First-principles data

We ran r²SCAN on the 13 O atoms (those within 4 Å of the defect) at an O vacancy holding one H (charge +1; as H on metal; the missing O was bonded to 1 Ga and 2 Zn; nearest metals Ga at 1.8 Å, Zn at 1.9 Å, Zn at 2.6 Å, Zn at 3.4 Å and Ga at 3.4 Å) in amorphous Ga-Zn oxide (Ga:Zn = 1:2) (remark: not checked against measurements; a learned potential made the glass; without the cell's charged background, about 0.2 eV higher per unit of positive charge) and found that its mean O 1s binding energy shift in the initial-state approximation, relative to the same atoms without the defect is 0.14 eV.
When the 20 O atoms (those within 4 Å of the defect) at an O vacancy with one H 4.0 Å away (charge -1; as H on metal; the missing O was bonded to 4 In; the metals nearest to the vacant site are In at 1.7 Å, In at 1.9 Å, In at 2.0 Å, Zn at 3.7 Å and Ga at 3.8 Å) in amorphous multicomponent oxide with In, Ga and Zn cations in a mole ratio of 4:1:1 is calculated with r²SCAN (remark: not checked against measurements; a learned potential made the glass; metals trap two of the electrons, and in HSE06 such forms are almost never as stable as charge +1; without the cell's charged background, about 0.2 eV higher per unit of positive charge), the mean O 1s binding energy shift in the initial-state approximation, relative to the same atoms without the defect is -0.04 eV.